Computed values

At the r²SCAN level, Na₅TaO₅ (C2/c) shows a dE_g/dP of 30.3 meV/GPa, a calculated ∂E_g/∂(ln V) of -1.85 eV, a calculated volume deformation potential of the minimum direct band gap of -1.85 eV and a K of 61.0 GPa.
According to r²SCAN, MgB2S4O16 (C2/c) has a dE_g/dP of 74.3 meV/GPa, a calculated ∂E_g/∂(ln V) of -2.49 eV, a calculated volume deformation potential of the minimum direct band gap of -2.29 eV and a K of 33.6 GPa.
According to r²SCAN+rVV10, C₁₄H₁₆B₂FeO₄ (C2/m) has a dE_g/dP of 25.7 meV/GPa, a calculated ∂E_g/∂(ln V) of -0.37 eV, a calculated volume deformation potential of the minimum direct band gap of -0.49 eV and a K of 14.3 GPa.
According to r²SCAN+rVV10, Be₂Te₇Cl₆ (Pnnm) has a dE_g/dP of -13.1 meV/GPa, a calculated ∂E_g/∂(ln V) of 0.28 eV, a calculated volume deformation potential of the minimum direct band gap of -1.19 eV and a K of 21.4 GPa.
According to r²SCAN+rVV10, C20H36NiS8 (P-1) has a dE_g/dP of -137 meV/GPa, a calculated ∂E_g/∂(ln V) of 1.22 eV, a calculated volume deformation potential of the minimum direct band gap of 0.37 eV and a K of 8.9 GPa.
According to r²SCAN+rVV10, BaAu₂SiSe₄ (I222) has a dE_g/dP of -165 meV/GPa, a calculated ∂E_g/∂(ln V) of 5.46 eV, a calculated volume deformation potential of the minimum direct band gap of 5.75 eV and a K of 33.0 GPa.
According to r²SCAN, disodium rhodizonate (NaC₃O₃) has a dE_g/dP of -92.3 meV/GPa, a calculated ∂E_g/∂(ln V) of 2.55 eV, a calculated volume deformation potential of the minimum direct band gap of 1.65 eV and a K of 27.6 GPa.
At the r²SCAN+rVV10 level, Rb2AgVS4 (Fddd) shows a dE_g/dP of 0.5 meV/GPa, a calculated ∂E_g/∂(ln V) of -0.01 eV, a calculated volume deformation potential of the minimum direct band gap of 0.02 eV and a K of 20.4 GPa.
According to r²SCAN+rVV10, Al₂S₃ (Cmc2₁) has a dE_g/dP of -126 meV/GPa, a calculated ∂E_g/∂(ln V) of 4.46 eV and a K of 35.3 GPa.
At the r²SCAN level, GdYCu₂O₄ (P3̄m1) shows a dE_g/dP of 2.7 meV/GPa, a calculated ∂E_g/∂(ln V) of -0.33 eV, a calculated volume deformation potential of the minimum direct band gap of -0.36 eV, a d ln M/d ln V of 0.02 and a K of 122 GPa.
At the r²SCAN+rVV10 level, Ag₂InGaTe₄ (I4̄) shows a dE_g/dP of 64.0 meV/GPa, a calculated ∂E_g/∂(ln V) of -3.00 eV, a calculated volume deformation potential of the minimum direct band gap of -3.00 eV and a K of 46.9 GPa.
At the r²SCAN level, Sr₂Cr₂OSe₂F₂ (I4/mmm) shows a dE_g/dP of -18.4 meV/GPa, a calculated ∂E_g/∂(ln V) of 1.27 eV, a calculated volume deformation potential of the minimum direct band gap of 1.31 eV, a d ln M/d ln V of 0.20 and a K of 68.7 GPa.
According to r²SCAN+rVV10, KPbAs (P6₃mc) has a dE_g/dP of 39.1 meV/GPa, a calculated ∂E_g/∂(ln V) of -1.00 eV, a calculated volume deformation potential of the minimum direct band gap of -0.68 eV and a K of 25.4 GPa.
At the r²SCAN+rVV10 level, C₂₂H₁₈O₈Zn (C2) shows a dE_g/dP of -136 meV/GPa, a calculated ∂E_g/∂(ln V) of 1.63 eV, a calculated volume deformation potential of the minimum direct band gap of 1.61 eV and a K of 12.0 GPa.
According to r²SCAN, AgCuF₄ (C2/c) has a dE_g/dP of -35.6 meV/GPa, a calculated ∂E_g/∂(ln V) of 2.09 eV, a calculated volume deformation potential of the minimum direct band gap of 0.60 eV and a K of 58.8 GPa.
According to r²SCAN, Pr₂Mn₃Sb₄S₁₂ (P1̄) (remark: 4f levels left out; 4f moments left out) has a dE_g/dP of -106 meV/GPa, a calculated ∂E_g/∂(ln V) of 4.26 eV, a calculated volume deformation potential of the minimum direct band gap of 3.90 eV, a d ln M/d ln V of 0.10 and a K of 40.1 GPa.
At the r²SCAN+U level, YbCrTeO₆ (P3̄1c) shows a dE_g/dP of 16.7 meV/GPa, a calculated ∂E_g/∂(ln V) of -2.58 eV, a calculated volume deformation potential of the minimum direct band gap of -2.52 eV, a d ln M/d ln V of -0.10 and a K of 154 GPa.
According to r²SCAN, Mg3(BO3)2 (Pnnm) has a dE_g/dP of 68.1 meV/GPa, a calculated ∂E_g/∂(ln V) of -9.17 eV, a calculated volume deformation potential of the minimum direct band gap of -9.31 eV and a K of 135 GPa.
According to r²SCAN, YPS (Pnma) has a dE_g/dP of -25.6 meV/GPa, a calculated ∂E_g/∂(ln V) of 2.18 eV and a K of 85.3 GPa.
According to r²SCAN, SrCuInS₃ (P2₁/m) has a dE_g/dP of 89.0 meV/GPa, a calculated ∂E_g/∂(ln V) of -5.13 eV, a calculated volume deformation potential of the minimum direct band gap of -5.12 eV and a K of 57.7 GPa.
According to r²SCAN+rVV10, Cs3TlAu6S5 (P31m) has a dE_g/dP of -42.3 meV/GPa, a calculated ∂E_g/∂(ln V) of 0.60 eV, a calculated volume deformation potential of the minimum direct band gap of 0.05 eV and a K of 14.3 GPa.
According to r²SCAN, Sr₃CaGe₂ (Ibam) has a dE_g/dP of -79.6 meV/GPa, a calculated ∂E_g/∂(ln V) of 1.81 eV and a K of 22.7 GPa.
At the r²SCAN level, MgCdO₂ (I4̄2d) shows a dE_g/dP of 15.6 meV/GPa, a calculated ∂E_g/∂(ln V) of -1.80 eV, a calculated volume deformation potential of the minimum direct band gap of -1.80 eV and a K of 115 GPa.
According to r²SCAN+rVV10, Ba2YInSe5 (Cmc21) has a dE_g/dP of -17.0 meV/GPa, a calculated ∂E_g/∂(ln V) of 0.67 eV, a calculated volume deformation potential of the minimum direct band gap of 0.67 eV and a K of 39.6 GPa.